Simulation summary

Q: What does r2SCAN give for SrW$_4$Ge (space group I4/mmm)?
A: The magnetic moment per atom is 0.00 μ_B/atom.

Q: What does r2SCAN give for Y$_3$B$_2$ (space group P$\bar{6}$m2) (remark: the magnetic order is undecided)?
A: The magnetic moment per atom is 0.14 μ_B/atom.

Q: What does HSE06 give for zirconium difluoride (ZrF$_2$) (space group P6$_3$/mmc)?
A: The theoretical VBM–CBM gap is 2.40 eV.

Task: estimate the r2SCAN+rVV10 result for CuTiSbS4 (space group I-42d).
Answer: formation enthalpy -0.84 eV per atom

Q: What does r2SCAN give for the (121) facet of V$_3$O$_4$ (space group P2/c) (remark: may be polar)?
A: The specific surface energy is 1.22 J/m^2.

Task: estimate the r2SCAN result for Be$_2$SnF$_8$ (space group Pbam).
Answer: average discharge voltage to a 1.5 V cutoff vs. Li metal 3.13 V, gravimetric Li capacity (1.5 V lower cut-off) 371 mAh/g and volume expansion on discharge to 1.5 V vs. Li metal 37 %

Task: estimate the r2SCAN result for SrNb (space group P2$_1$/c).
Answer: formation enthalpy 0.06 eV per atom

Q: What does the learned potential PET-MAD, at its own relaxed structure and not DFT's give for Si$_4$B$_5$ (space group C2)?
A: The mean atomic volume of the MLFF-optimized structure is 13.06 Å^3/atom, the E$_f$ (MLIP energies, MLIP-relaxed geometries) is 0.044 eV per atom and the formation energy with respect to competing phases, with relaxations and energies from the same ML interatomic potential is 75 meV/atom.

Task: estimate the r2SCAN result for Pr$_4$RuPt$_7$ (space group R$\bar{3}$m).
Answer: Pt d-orbital contribution to N(E$_F$) 0.39 per eV per Pt atom

Q: What does r2SCAN give for the (10$\bar{1}$0) facet of CaCo$_2$N$_2$ (space group P$\bar{3}$m1)?
A: The specific surface energy is 0.59 J/m^2.

Q: What does r2SCAN+rVV10 give for SrFe$_2$O$_3$(OH)$_2$·9H$_2$O (space group P$\bar{1}$)?
A: The formation enthalpy is -1.26 eV per atom.

Task: estimate the r2SCAN+rVV10 result for MgSn5N4 (space group P2/m).
Answer: volume per atom 16.0 Å^3/atom

Task: estimate the r2SCAN result for Co$_2$SiB (space group P2$_1$) (remark: the crystal is unstable).
Answer: negative of the reaction energy (−ΔE$_r$) with solid S 1.03 eV per S atom

Q: What does r2SCAN+U give for NiSiO$_4$ (space group P1)?
A: The magnetic moment per atom is 0.06 μ_B/atom.

Task: estimate the r2SCAN result for Ca$_3$NbO$_5$ (space group P6$_3$/mmc) (remark: the magnetic order is undecided).
Answer: magnetic moment per atom 0.00 μ_B/atom

Q: What does r2SCAN+rVV10 give for ZnNi$_3$S$_4$ (space group Cmc2$_1$)?
A: The site magnetic moment (max.) is 1.28 μ_B and the magnetisation μ$_{0M}$ is 0.00 T.

Q: What does r2SCAN+rVV10 give for PtO$_2$(NO$_2$)(NO$_3$) (space group P2$_1$/m)?
A: The formation enthalpy is -0.29 eV per atom.

Q: What does r2SCAN+U give for MnFeF$_6$ (space group P2$_1$/c)?
A: The bulk modulus K is 25 GPa.

Task: estimate the DD-RSH-CAM with spin-orbit coupling result for LiSrP (space group P$\bar{6}$m2).
Answer: theoretical VBM–CBM gap 1.67 eV

Q: What does r2SCAN give for orthorhombic calcium chloride (space group Pnnm)?
A: The bulk modulus K is 24 GPa.

Q: What does HSE06 give for Sr$_2$MnO$_3$ (space group Immm)?
A: The theoretical VBM–CBM gap is 0.00 eV.

Task: estimate the r2SCAN+rVV10 result for Ga$_4$BiAs$_3$ (space group P$\bar{4}$3m).
Answer: volume per atom 24.6 Å^3/atom

Q: What does r2SCAN give for Y$_5$C$_3$P (space group P6$_3$/mmc)?
A: The magnetic moment per atom is 0.00 μ_B/atom.

Q: What does r2SCAN+rVV10 give for PtMoS4 (space group P312)?
A: The formation enthalpy is -0.69 eV per atom.